| Formula | Symmetry | System | Theory | Remark | Result |
|---|---|---|---|---|---|
| SiC (silicon carbide) | P63mc | 4H polytype, in shear on (0001) along [1-100], other stresses relaxed | r2SCAN | - | ΔV/V_0 at shear strain γ = 1.4% 0.0 %; ΔV/V_0 at shear strain γ = 3.5% 0.0 %; ΔV/V_0 at shear strain γ = 7% 0.0 %; ΔV/V_0 at shear strain γ = 10.5% -0.1 %; ΔV/V_0 at shear strain γ = 14% -0.2 %; ΔV/V_0 at shear strain γ = 17.5% -0.3 % |
| Al2O3 (aluminum oxide) | R-3c | corundum-type structure, in tension along [2-1-10], other stresses relaxed | r2SCAN | - | ΔV/V_0 at 1% tensile strain 0.5 %; ΔV/V_0 at 2.5% tensile strain 1.4 %; ΔV/V_0 at 5% tensile strain 3.0 %; ΔV/V_0 at 7.5% tensile strain 4.6 %; ΔV/V_0 at 10% tensile strain 6.3 %; ΔV/V_0 at 12.5% tensile strain 8.0 % |
| AlN | P63mc | ordered alloy with P on 1 of 8 N sites, wurtzite structure, neutral Al8N7P cell of symmetry P3m1, in tension along [0001], other stresses relaxed | r2SCAN | - | ΔV/V_0 at 11.9% tensile strain 8.5 %; ΔV/V_0 at 12.5% tensile strain 9.1 % |
| Si | Fd-3m | under a constant hydrostatic pressure of 8 GPa, in shear on (111) along [11-2], other stresses relaxed, stress and strain counted from the hydrostatic state | r2SCAN | - | ΔV/V_0 at shear strain γ = 21% -1.7 %; ΔV/V_0 at shear strain γ = 24.5% -2.4 %; ΔV/V_0 at shear strain γ = 28% -3.2 %; ΔV/V_0 at shear strain γ = 31.5% -4.1 %; ΔV/V_0 at shear strain γ = 35% -5.1 % |
| RuAl (ruthenium aluminide) | Pm-3m | in tension along [111], other stresses relaxed | r2SCAN | run without spin, though a magnetic state lies lower at the highest stress; past the first instability in r2SCAN | ΔV/V_0 at 30% tensile strain 12.0 % |
| W (tungsten) | Im-3m | in compression along [111], other stresses relaxed | r2SCAN | past the first instability in r2SCAN | change in volume when compressed to 18% strain -8.6 %; change in volume when compressed to 20% strain -9.2 %; change in volume when compressed to 22% strain -9.4 %; change in volume when compressed to 24% strain -10.1 %; change in volume when compressed to 26% strain -11.0 %; change in volume when compressed to 28% strain -11.5 % |
| TaAl3 (tantalum trialuminide) | I4/mmm | D022 structure, in tension along [001], other stresses relaxed | r2SCAN | - | ΔV/V_0 at 15% tensile strain 12.0 % |
| CdTe | F-43m | in shear on (111) along [11-2], other stresses relaxed | r2SCAN | - | ΔV/V_0 at shear strain γ = 42% -6.8 %; ΔV/V_0 at shear strain γ = 45.5% -7.8 %; ΔV/V_0 at shear strain γ = 49% -9.0 %; ΔV/V_0 at shear strain γ = 51.3% -9.8 %; ΔV/V_0 at shear strain γ = 52.5% -10.3 %; ΔV/V_0 at shear strain γ = 54.2% -11.0 % |
| Ge (germanium) | Fd-3m | in biaxial tension in (111), equal strains in the plane, free along its normal | r2SCAN | - | relative volume change at 12% biaxial strain 20.9 %; relative volume change at 14% biaxial strain 24.4 %; relative volume change at 16% biaxial strain 28.1 %; relative volume change at 18% biaxial strain 31.7 %; relative volume change at 20% biaxial strain 35.5 %; relative volume change at 22% biaxial strain 38.8 % |
| Cu | Fm-3m | in shear on (110) along [1-10], other stresses relaxed | r2SCAN | - | ΔV/V_0 at shear strain γ = 15.8% 0.3 %; ΔV/V_0 at shear strain γ = 17.5% 0.3 % |
| CoSi2 (cobalt disilicide) | Fm-3m | fluorite-type structure, in uniaxial strain normal to (100), lateral lattice held | r2SCAN | run without spin, though a magnetic state lies lower at the highest stress; past the first instability in r2SCAN | ΔV/V_0 at 27% tensile strain 27.0 %; ΔV/V_0 at 30% tensile strain 30.0 %; ΔV/V_0 at 33% tensile strain 33.0 %; ΔV/V_0 at 36% tensile strain 36.0 %; ΔV/V_0 at 39% tensile strain 39.0 %; ΔV/V_0 at 42% tensile strain 42.0 % |
| NiAl (nickel monoaluminide) | Pm-3m | under a constant hydrostatic pressure of 8 GPa, in tension along [100], other stresses relaxed, stress and strain counted from the hydrostatic state | r2SCAN | - | ΔV/V_0 at 1% tensile strain 0.2 %; ΔV/V_0 at 2.5% tensile strain 0.5 %; ΔV/V_0 at 5% tensile strain 1.0 %; ΔV/V_0 at 7.5% tensile strain 1.3 %; ΔV/V_0 at 10% tensile strain 1.7 %; ΔV/V_0 at 12.5% tensile strain 2.1 % |
| Ta | Im-3m | under a constant hydrostatic pressure of 8 GPa, in tension along [111], other stresses relaxed, stress and strain counted from the hydrostatic state | r2SCAN | past the first instability in r2SCAN | ΔV/V_0 at 37.5% tensile strain 13.8 %; ΔV/V_0 at 40% tensile strain 14.4 % |
| Ru (ruthenium metal) | P63/mmc | in hydrostatic tension | r2SCAN | - | volumetric strain at 0.8% mean normal strain 2.4 %; volumetric strain at 2% mean normal strain 6.1 %; volumetric strain at 4% mean normal strain 12.5 %; volumetric strain at 6% mean normal strain 19.1 %; volumetric strain at 8% mean normal strain 26.0 % |
| MoSi2 (molybdenum disilicide) | I4/mmm | C11b structure, in shear on (010) along [100], other stresses relaxed | r2SCAN | past the first instability in r2SCAN | ΔV/V_0 at shear strain γ = 17.5% 3.2 %; ΔV/V_0 at shear strain γ = 21% 4.5 %; ΔV/V_0 at shear strain γ = 24.5% 6.0 %; ΔV/V_0 at shear strain γ = 28% 7.6 %; ΔV/V_0 at shear strain γ = 31.5% 9.3 %; ΔV/V_0 at shear strain γ = 35% 10.6 % |
| SiO2 (silicon dioxide) | P3121 | α-quartz structure, in biaxial tension in (0001), equal strains in the plane, free along its normal | r2SCAN | past the first instability in r2SCAN | relative volume change at 34% biaxial strain 10.1 %; relative volume change at 36% biaxial strain 12.1 %; relative volume change at 38% biaxial strain 13.5 %; relative volume change at 39% biaxial strain 14.5 % |
| NiSi | Pnma | MnP-type structure, axes b < a < c, in tension along [110], other stresses relaxed | r2SCAN | - | ΔV/V_0 at 1% tensile strain 0.5 %; ΔV/V_0 at 2.5% tensile strain 1.3 %; ΔV/V_0 at 5% tensile strain 2.5 %; ΔV/V_0 at 7.5% tensile strain 3.8 %; ΔV/V_0 at 10% tensile strain 5.0 %; ΔV/V_0 at 12.5% tensile strain 6.1 % |
| PtAl2 (platinum dialuminide) | Fm-3m | fluorite-type structure, in tension along [111], other stresses relaxed | r2SCAN | past the first instability in r2SCAN | ΔV/V_0 at 32.5% tensile strain 10.3 %; ΔV/V_0 at 35% tensile strain 11.9 %; ΔV/V_0 at 37.5% tensile strain 13.5 % |
| LiNbO3 (LN) | R3c | LiNbO3-type structure, in tension along [10-1-1], other stresses relaxed | r2SCAN | - | ΔV/V_0 at 1% tensile strain 0.4 %; ΔV/V_0 at 2.5% tensile strain 1.1 %; ΔV/V_0 at 5% tensile strain 2.5 %; ΔV/V_0 at 7.5% tensile strain 4.0 %; ΔV/V_0 at 8.8% tensile strain 4.9 %; ΔV/V_0 at 10% tensile strain 5.9 % |
| HfO2 (hafnia) | P21/c | baddeleyite structure, axes a < b < c, β = 100°, in shear on (011) along [100], other stresses relaxed | r2SCAN | - | ΔV/V_0 at shear strain γ = 11.8% -0.4 % |
| Ti | P63/mmc | in tension along [0001], other stresses relaxed | r2SCAN | in r2SCAN the structure is unstable, or nearly so, even before it's strained | ΔV/V_0 at 1% tensile strain 0.4 %; ΔV/V_0 at 2.5% tensile strain 1.2 %; ΔV/V_0 at 5% tensile strain 2.4 %; ΔV/V_0 at 7.5% tensile strain 3.6 %; ΔV/V_0 at 10% tensile strain 4.7 %; ΔV/V_0 at 12.5% tensile strain 5.6 % |
| GaN (gallium(III) nitride) | P63mc | ordered alloy with Al substituting for 1 of 2 Ga atoms, wurtzite structure, neutral GaAlN2 cell of symmetry P3m1, Al fills whole (0001) planes, in tension along [0001], other stresses relaxed | r2SCAN | - | ΔV/V_0 at 1% tensile strain 0.6 %; ΔV/V_0 at 2.5% tensile strain 1.6 %; ΔV/V_0 at 5% tensile strain 3.4 %; ΔV/V_0 at 7.5% tensile strain 5.3 %; ΔV/V_0 at 10% tensile strain 7.4 %; ΔV/V_0 at 12.5% tensile strain 9.7 % |
| TiN (titanium mononitride) | Fm-3m | under a constant hydrostatic pressure of 8 GPa, in tension along [111], other stresses relaxed, stress and strain counted from the hydrostatic state | r2SCAN | past the first instability in r2SCAN | ΔV/V_0 at 35% tensile strain 23.0 %; ΔV/V_0 at 37.5% tensile strain 24.9 %; ΔV/V_0 at 40% tensile strain 26.7 %; ΔV/V_0 at 42.5% tensile strain 28.3 %; ΔV/V_0 at 45% tensile strain 29.8 %; ΔV/V_0 at 47.5% tensile strain 30.3 % |
| MoP (molybdenum phosphide) | P-6m2 | WC-type structure, in tension along [2-1-10], other stresses relaxed | r2SCAN | - | ΔV/V_0 at 1% tensile strain 0.5 %; ΔV/V_0 at 2.5% tensile strain 1.3 %; ΔV/V_0 at 5% tensile strain 2.5 %; ΔV/V_0 at 7.5% tensile strain 3.7 %; ΔV/V_0 at 10% tensile strain 4.7 %; ΔV/V_0 at 12.5% tensile strain 5.6 % |
| Al | Fm-3m | in shear on (110) along [1-10], other stresses relaxed | r2SCAN | - | ΔV/V_0 at shear strain γ = 1.4% 0.0 %; ΔV/V_0 at shear strain γ = 3.5% 0.1 %; ΔV/V_0 at shear strain γ = 7% 0.3 %; ΔV/V_0 at shear strain γ = 10.5% 0.7 %; ΔV/V_0 at shear strain γ = 14% 1.1 %; ΔV/V_0 at shear strain γ = 17.5% 1.5 % |
| TaN (tantalum mononitride) | P-6m2 | WC-type structure, under a constant hydrostatic pressure of 8 GPa, in tension along [2-1-10], other stresses relaxed, stress and strain counted from the hydrostatic state | r2SCAN | - | ΔV/V_0 at 15% tensile strain 8.3 %; ΔV/V_0 at 17.5% tensile strain 9.5 %; ΔV/V_0 at 20% tensile strain 10.6 %; ΔV/V_0 at 22.5% tensile strain 11.2 %; ΔV/V_0 at 25% tensile strain 11.5 %; ΔV/V_0 at 26.2% tensile strain 11.8 % |
| In | I4/mmm | body-centred tetragonal structure, in tension along [100], other stresses relaxed | r2SCAN | in r2SCAN the structure is unstable, or nearly so, even before it's strained; past the peak, where the crystal may have given way | ΔV/V_0 at 2.8% tensile strain 0.2 % |
| GaAs (gallium(III) arsenide) | F-43m | in biaxial tension in (100), equal strains in the plane, free along its normal | r2SCAN | - | relative volume change at 0.8% biaxial strain 0.9 %; relative volume change at 2% biaxial strain 2.2 %; relative volume change at 4% biaxial strain 4.4 %; relative volume change at 6% biaxial strain 6.4 %; relative volume change at 8% biaxial strain 8.1 %; relative volume change at 10% biaxial strain 9.8 % |
| LiTaO3 | R3c | LiNbO3-type structure, in uniaxial strain normal to (0001), lateral lattice held | r2SCAN | past the first instability in r2SCAN | ΔV/V_0 at 12% tensile strain 12.0 %; ΔV/V_0 at 15% tensile strain 15.0 %; ΔV/V_0 at 16.8% tensile strain 16.8 %; ΔV/V_0 at 17.5% tensile strain 17.5 %; ΔV/V_0 at 18% tensile strain 18.0 %; ΔV/V_0 at 18.4% tensile strain 18.4 % |
| Co (cobalt) | P63/mmc | under a constant hydrostatic pressure of 8 GPa, in tension along [2-1-10], other stresses relaxed, stress and strain counted from the hydrostatic state | PBEsol | - | ΔV/V_0 at 10% tensile strain 2.7 % |
| C (carbon) | P63/mmc | graphitic structure, in shear on (0001) along [1-100], other stresses relaxed | r²SCAN+rVV10 | - | ΔV/V_0 at shear strain γ = 1.4% 0.0 %; ΔV/V_0 at shear strain γ = 3.5% 0.1 %; ΔV/V_0 at shear strain γ = 5.2% 0.1 %; ΔV/V_0 at shear strain γ = 6.1% 0.2 %; ΔV/V_0 at shear strain γ = 6.6% 0.2 % |
| TiSi2 | Fddd | C54 structure, axes b < a < c, in tension along [101], other stresses relaxed | r2SCAN | - | ΔV/V_0 at 1% tensile strain 0.5 %; ΔV/V_0 at 2.5% tensile strain 1.3 %; ΔV/V_0 at 5% tensile strain 2.6 %; ΔV/V_0 at 7.5% tensile strain 4.0 %; ΔV/V_0 at 10% tensile strain 5.5 %; ΔV/V_0 at 12.5% tensile strain 6.6 % |